Computed values

Calculations on a surface O atom (bonded to 2 Zr, and to Si of the adsorbate; 0.1 Å above the adsorbate-free surface's top heavy atom) beside reacted SiMe3(OMe) (split into C3H9Si (on O) and CH3O (on Zr)) on pristine monoclinic ZrO2(-111) (coverage 0.75 per nm²) with HSE06 ΔSCF on r²SCAN+rVV10 geometries (remark: its lab check passed, but had no case like this; other products may be lower) yield a core-level O 1s binding energy (from the vacuum level of the adsorbate-free surface, calibrated to one measured line) of 535.94 eV and a core-level O 1s binding-energy shift (relative to the substrate's own line) of 0.76 eV.

With r²SCAN ΔSCF on r²SCAN+rVV10 geometries, we obtain for a surface O atom (bonded to H and 3 La; donating an H bond to Cl; 0.4 Å above the adsorbate-free surface's top heavy atom) beside reacted HCl (split into Cl (on La) and H (on O)) on pristine hexagonal La2O3(0001) (coverage 0.83 per nm²) (remark: its lab check passed, but had no case like this; other products may be lower; a little less sure, as it converged slowly) a core-level O 1s binding energy (from the vacuum level of the adsorbate-free surface, calibrated to one measured line) of 535.68 eV.